First-principles data

Li2CaSiO4 (space group I-42m) by r2SCAN, for one domain at 0 K -> absolute c-axis piezoelectric strain coefficient d33 0.0 pC/N
scheelite-type yttrium orthoarsenate by DFT-HSE06 -> magnetization M 0.00 μ_B/atom